First-principles data

SevenNet-l3i5 (machine-learned potential) run on WMoN2 in Pmc21, +1.5% biaxial strain in the (100) plane finished: cell volume per atom = 10.5 Å³/atom